{"compound": "ordered Ta0.5Nb0.5WSe4", "space_group": "Pmm2, No. 25", "system": "(010) in-plane biaxial strain of -3.6%", "method": "GFN1-xTB (tight binding)", "V/N [A^3/atom]": 17.4}